First-principles data

MnCrSrP2 (space group I-4m2) was studied in r2SCAN, where its elastic constant (C11) equals 139 GPa, its elastic constant (C12) equals 15.1 GPa, its elastic constant (C13) equals 38.8 GPa, its elastic constant (C33) equals 76.5 GPa, its elastic constant (C44) equals 29.3 GPa and its elastic constant (C66) equals 41.8 GPa.